Simulation summary

Formula  System  Method  Remark  Result
clean Ge(111)-2x2, adatom model  reaction SiH3Cl(g) → SiH2Cl* + H* (dissociative adsorption; SiH2Cl goes to the Ge rest atom and H to the Ge adatom) at an adatom and the nearest rest atom (bare Ge and bare Ge), 1.66 nm² simulation cell  rev-vdW-DF2//r2SCAN+rVV10  not checked against measurements  adsorption energy before reaction, E(adsorbed) − E(separated) -0.31 eV; reaction energy relative to the separated reactants 0.00 eV; E(product, best site found) − E(separated reactants) -0.54 eV
α-cristobalite SiO2(101) with 4.9 single silanols per nm²  reaction O-BBr2* + H2O → O-BBr(OH)* + HBr (co-reactant's ligand exchange; following O-H* + BBr3 → O-BBr2* + HBr; the grafted B is bonded to one O of the surface), 1.63 nm² cell  r2SCAN+rVV10  not checked against measurements  E(pre-reaction complex) − E(surface) − E(gas-phase reactant) -1.17 eV; reaction energy with reactants and products at infinite separation -0.61 eV; final-state energy with the by-product desorbed, referenced to the isolated reactants (best site found) -0.77 eV; energy of reaction with all products still adsorbed, relative to the isolated reactants -1.01 eV; E_des of the gas-phase product 0.40 eV
Si(111), with one H on each top Si atom  etch step (*Si)3SiI + I2(g) → (*Si)2SiI2 + *SiI (I2 breaking the Si-Si back bond), 1.15 nm² cell  RPBE//r2SCAN+rVV10  not checked against measurements  E_ads = E(surface + reactant) − E(surface) − E(reactant) 0.00 eV